Computed values

With r2SCAN meta-GGA, we obtain for orthorhombic Sr₂AsF (space group Pmmn) a ΔEf of -2.40 eV atom⁻¹. With r2SCAN meta-GGA, we obtain for Ca3Ag2Zn2P4 (space group P-3m1) a ΔEf of -0.82 eV atom⁻¹. As measured, Cu3Zn (phase not stated) has a formation enthalpy of -30.1 kJ/mol (298 K). With r2SCAN meta-GGA, we obtain for Cu3Zn (space group P-6m2) a ΔEf of -0.03 eV atom⁻¹. Calculations on Ag4HgGe2S7 (space group Cc) with r2SCAN meta-GGA yield a ΔEf of -0.30 eV atom⁻¹. Calculations on orthorhombic Zr₃TaSi₂ (space group Fmm2) with r2SCAN meta-GGA yield a ΔEf of -0.76 eV atom⁻¹. With r2SCAN meta-GGA, we obtain for B82-Zr₂Al a ΔEf of -0.39 eV atom⁻¹. Calculations on tetragonal Mg₃₀NbVO₃₂ (space group P4/mmm) with r2SCAN+U yield a ΔEf of -2.95 eV atom⁻¹. Calculations on In2BiSe (space group I41/amd) with r2SCAN+rVV10 yield a ΔEf of -0.30 eV atom⁻¹. Calculations on KZnAs (space group P63/mmc) with r2SCAN+rVV10 yield a ΔEf of -0.59 eV atom⁻¹. Calculations on orthorhombic Ga₄SnS₇ (space group Pmn2₁) with r2SCAN meta-GGA yield a ΔEf of -0.73 eV atom⁻¹. Calculations on InV2O6 (space group C2/m) with HSE06 hybrid DFT yield a ΔEf of -2.23 eV atom⁻¹. With r2SCAN meta-GGA, we obtain for tetragonal Ag₂BeGeSe₄ (space group I-4) a ΔEf of -0.41 eV atom⁻¹. With r2SCAN+rVV10, we obtain for orthorhombic Ba₂ZnSe₃ (space group Pnma) a ΔEf of -1.89 eV atom⁻¹. With r2SCAN meta-GGA, we obtain for monoclinic Li₂AgF₅ (space group C2/c) a ΔEf of -2.17 eV atom⁻¹. Calculations on Ag2CdSiS4 (space group Pmn21) with HSE06 hybrid DFT yield a ΔEf of -0.58 eV atom⁻¹. With r2SCAN meta-GGA, we obtain for tetragonal MnPt₇Ge₂ (space group I4/mmm) a ΔEf of -0.46 eV atom⁻¹. With r2SCAN meta-GGA, we obtain for trigonal Hf₂CoCuGe₂ (space group P3m1) a ΔEf of -0.58 eV atom⁻¹. Calculations on monoclinic NiZr₂Te₄ (space group Cm) with r2SCAN+rVV10 yield a ΔEf of -0.88 eV atom⁻¹. Calculations on ThAu2In (space group Fm-3m) with r2SCAN meta-GGA yield a ΔEf of -0.70 eV atom⁻¹. With r2SCAN meta-GGA, we obtain for hexagonal LaCuSi (space group P6₃/mmc) a ΔEf of -0.67 eV atom⁻¹. Calculations on Ca2NbO4 (space group Pbam) with r2SCANh yield a ΔEf of -3.11 eV atom⁻¹. Calculations on trigonal Sr₂Bi₂Te₅ (space group P-3m1) with r2SCAN+rVV10 yield a ΔEf of -1.02 eV atom⁻¹. With r2SCAN meta-GGA, we obtain for hexagonal Hf₄C₃Sb (space group P6₃/mmc) a ΔEf of -0.96 eV atom⁻¹. Calculations on monoclinic Ba₂Ru₃O₁₀ (space group C2/m) with r2SCAN meta-GGA yield a ΔEf of -1.66 eV atom⁻¹. Calculations on tetragonal Nb₄CrSi₃ (space group I4/mcm) with GGA-PBEsol yield a ΔEf of -0.65 eV atom⁻¹. Experiment gives CaFeSi2O6 (C2/c) a formation enthalpy of -2839.9 kJ/mol, or -2.9434 eV/atom (hedenbergite, 298.15 K). Calculations on monoclinic CaFeSi₂O₆ (space group C2/c) with r2SCAN+U yield a ΔEf of -2.93 eV atom⁻¹. Calculations on LaAg2GaGe (space group P4/nmm) with r2SCAN meta-GGA yield a ΔEf of -0.46 eV atom⁻¹. Calculations on ZrSnO3 (space group R-3) with HSE06+D3 yield a ΔEf of -2.54 eV atom⁻¹. Calculations on Li6Si2O7 (space group P-421m) with r2SCAN meta-GGA yield a ΔEf of -2.61 eV atom⁻¹. With r2SCAN+U, we obtain for monoclinic LiCrGe₂O₆ (space group C2/c) a ΔEf of -2.10 eV atom⁻¹. Calculations on cubic PdAl₂ (space group Fm-3m) with MS2 yield a ΔEf of -0.58 eV atom⁻¹. Calculations on cubic La₁₂Ni₆Te (space group Im-3) with r2SCAN meta-GGA yield a ΔEf of -0.36 eV atom⁻¹.